PET-OMat-S (machine-learned potential) gives Ir4ScSm [F-43m, no. 216] (remark: without LO-TO splitting) a highest phonon wavenumber at q = 0 (without LO–TO splitting) of 225 cm⁻¹. rigid-ion Morse (force field) predicts that titanium orthosilicate [R3m, no. 160] has a V/N of 20.0 Å³/atom. r2SCAN meta-GGA gives ordered SrZr0.5Hf0.5O3 [P4mm, no. 99] (remark: doubtful: it includes the strain energy of another functional's geometry) a formation energy from the elements of -3.65 eV/atom. DFT (PBEsol) predicts that Sn2CuAu [P-3m1, no. 164] (uniaxially strained by -3% along [1-100]) has a mean transverse normal strain of 1.196 %.